Computed values

Within DFT-r2SCAN, Sn_Si at the C49-TiSi₂(131)/Si(111) interface (1.3·10¹⁴ at./cm²) (remark: a nearly equal site gives another shift; an idealized interface; this method failed its lab check) is found to have a ΔE vs. main interface site (Si site, Si interior) of 0.38 eV, an energy for Si-site substitution in the sixth atomic plane of Si with respect to the main interfacial site of 0.34 eV, a substitutional impurity energy in the third atomic plane of silicon, referenced to the principal interface site of 0.14 eV, a relative energy (Si site in the 2nd Si atomic layer vs. main interface site) of 0.00 eV, an energy difference ΔE for Si-site substitution in the first Si atomic layer, measured from the main interface site of 0.02 eV and an E(X_Si, first atomic layer of C49-TiSi₂) − E(X, main interface site) of 0.04 eV. Within DFT-r2SCAN, crystalline NbAlN₂/a-ZrO₂, with 2 interfacial O atoms per nm² (remark: a learned potential made the glass; this method failed its lab check) is found to have a gate electrode EWF of 3.623 eV. amorphous Ta0.7Mg0.3O2.05 on GaN was studied in r²SCAN with hybrid band edges (remark: a learned potential made the glass), where its valence band discontinuity (barrier for holes from GaN into Ta₀.₇Mg₀.₃O₂.₀₅) equals 1.26 eV. Within r²SCAN+rVV10 with HSE06 band edges, Pbca HfO2(010) on C2/c BiVO4(010) is found to have a valence band lineup (HfO₂ measured from BiVO₄) of -1.09 eV and a conduction band lineup (HfO₂ measured from BiVO₄) of 1.78 eV. Within r²SCAN+rVV10 with HSE06 band edges, the perovskite LaLuO₃(001)/SiC(110) (F4̄3m) heterojunction is found to have a valence band lineup (LaLuO₃ measured from SiC) of -1.88 eV and a conduction band lineup (LaLuO₃ measured from SiC) of 2.45 eV. the a-P₀.₈Ta₀.₂O₂.₅/4H-SiC interface was studied in dielectric-dependent PBE0 (remark: a learned potential made the glass), where its computed band gap of the dielectric equals 7.362 eV. Within r²SCAN+rVV10 with HSE06 band edges, a tetragonal TiAl(101) contact on cubic La₂Hf₂O₇(110) (remark: this method failed a lab check: a barrier's change between two metals on one substrate) is found to have an electron barrier height of 1.90 eV and a hole barrier height of 4.00 eV. Within r²SCAN with HSE06 band edges, ScPd₂Ga/3C-SiC(100) (remark: this method failed its lab check) is found to have an electron barrier height of 0.70 eV and a hole barrier height of 1.52 eV. Within r²SCAN+rVV10, cubic ScN(100) on trigonal CaI₂(0001) is found to have an interfacial work of separation of 0.26 J m-2, a shortest nearest-neighbor distance across the interface of 3.43 angstrom and an interface dipole of 0.27 eV. Within r²SCAN+rVV10 with HSE06 band edges, the TiO₂(101) (I4₁/amd)/orthorhombic K₂S₃(100) heterojunction is found to have a valence band lineup (TiO₂ measured from K₂S₃) of -2.84 eV and a conduction band lineup (TiO₂ measured from K₂S₃) of -1.61 eV. P42/nmc ZrO2(001) on Pnma SrRuO3(101) was studied in r²SCAN+rVV10 (remark: an idealized interface; this method failed its lab check), where its inverse interface capacitance 1/C_i (ions relaxed) equals 0.4 m²/F and its added EOT (electronic + ionic response) equals 0.1 angstrom. the interface between Co(0001) and rock salt-type NaCl(110) was studied in r²SCAN+rVV10 with HSE06 band edges, where its electron barrier height equals 2.40 eV. Within r²SCAN+rVV10, P42/mnm TaO2(100) on P42/nmc HfO2(100) is found to have a shortest nearest-neighbor distance across the interface of 1.87 angstrom and an interface dipole of 2.70 eV. Within r²SCAN+rVV10, Tl(0001) on TiSi2(111) (C49 structure) is found to have an interfacial work of separation of 1.12 J m-2, an adhesion work (no more than twice the surface energy of the metal) of 0.94 J m-2, a θ_c of 0 deg and a film–substrate separation of 2.25 angstrom. crystalline Ti₃YC₄/a-Al₂O₃, with 7 interfacial O atoms per nm² was studied in DFT-r2SCAN (remark: a learned potential made the glass; this method failed its lab check), where its gate electrode EWF equals 4.195 eV. crystalline Pd/a-HfO₂, with 7 interfacial O atoms per nm² was studied in r²SCAN with HSE06 band edges (remark: a learned potential made the glass; doubtful), where its hole barrier height equals 1.574 eV.